DFT results

Formula  Symmetry  Functional  Calculated largest energy gap near the Fermi level [eV]  Calculated energy of the lowest unoccupied state relative to the highest occupied state [eV]
HfSn2S5Se  P3m1  DFT (PBE)  0.644  0.644